rSCAN run on Bi2O2Te in I4/mmm finished: density of states within about 0.4 eV of the Fermi energy = 0.037 states/eV per atom
r2SCAN run on BaYCu2O5 in P4/mmm, neutral vacant Cu site, calculated in a cell of 36 atoms finished: density of states within about 0.4 eV of the Fermi energy = 0.434 states/eV per atom
GFN1-xTB (tight binding) run on Si2CGe in R3m, neutral C-on-Si antisite defect (3-fold site), calculated in a cell of 28 atoms finished: density of states within about 0.4 eV of the Fermi energy = 0.195 states/eV per atom
r2SCAN run on ZrTi3Si4 in Pmmm finished: density of states within about 0.4 eV of the Fermi energy = 0.511 states/eV per atom
PBE run on PtPdNi2Si2Ge2 in Pm finished: density of states within about 0.4 eV of the Fermi energy = 0.324 states/eV per atom
PBEsol run on SrScB4C4 in P4/m, Nb substitutional on Sc, 1 in every 4 substituted finished: density of states within about 0.4 eV of the Fermi energy = 0.107 states/eV per atom
PBEsol run on Ti3NbN4 in Cmmm, C substitutional on N (next to 1 Nb and 5 Ti), with 12.5% carbon finished: density of states within about 0.4 eV of the Fermi energy = 0.390 states/eV per atom
WC run on Pt6TaGeSi in P-6 finished: density of states within about 0.4 eV of the Fermi energy = 0.364 states/eV per atom
r2SCAN run on Ti3Nb2CN4 in Cm finished: density of states within about 0.4 eV of the Fermi energy = 0.381 states/eV per atom
PBEsol run on IrSi2 in Fm-3m, neutral interstitial Ir, calculated in a cell of 48 atoms finished: density of states within about 0.4 eV of the Fermi energy = 0.317 states/eV per atom
RPBE run on Ni, Ag substitutional, 1 in every 27 substituted finished: density of states within about 0.4 eV of the Fermi energy = 1.513 states/eV per atom, spin polarization near the Fermi level = -70.34 %, cell spin magnetic moment = 16.6 Bohr magnetons, maximum site-projected spin moment = 0.669 Bohr magnetons
r2SCAN run on Co3Ni3Sn4Te2S2 in Cm finished: density of states within about 0.4 eV of the Fermi energy = 0.633 states/eV per atom
PBEsol run on NaCl-type LaSb, neutral vacant La site, calculated in a cell of 32 atoms finished: density of states within about 0.4 eV of the Fermi energy = 0.384 states/eV per atom
LDA run on Ga3BP3Sb in Pmm2 finished: density of states within about 0.4 eV of the Fermi energy = 0.077 states/eV per atom
PBEsol run on Ru3Ga in P63/mmc, neutral Ru-on-Ga antisite defect, calculated in a cell of 24 atoms finished: density of states within about 0.4 eV of the Fermi energy = 1.222 states/eV per atom
PBE run on Ti2SiGe in Pmmm finished: density of states within about 0.4 eV of the Fermi energy = 0.632 states/eV per atom